{"compound": "La_Ta substitution in the TiN(001)/amorphous Ta2O5/TiN(001) sandwich containing 5.2 extra O per nm²", "system": "2.9 Å from the electrode's outer plane at interface 1, at a site bonded to 1 N + 6 O, 8.6×10¹³ per cm²", "method": "r2SCAN meta-GGA", "remark": "one site in one model", "ΔN_Bader of the electrode due to the defect (positive for electrons gained)": -0.52, "nearest-neighbor distance of the La atom, to O [Å]": 2.310, "Bader charge on La [e]": 2.20}
{"compound": "Y on Hf's site in a stack of amorphous HfO2 between TiN(001) electrodes with 5.2 more O per nm²", "system": "2.8 Å from the electrode's outer plane at interface 1, at a site bonded to 1 N + 7 O, 8.6×10¹³ per cm²", "method": "LAK", "remark": "one site in one model", "ΔN_Bader of the electrode due to the defect (positive for electrons gained)": -0.34, "Bader charge on Y [e]": 2.27}